[HSE06 hybrid DFT] CdIn3GeN5 in #20, carriers: electrons: minimum vertical separation between the two lowest conduction bands near the CBM (HSE06, up to 5 eV) = 2.49 eV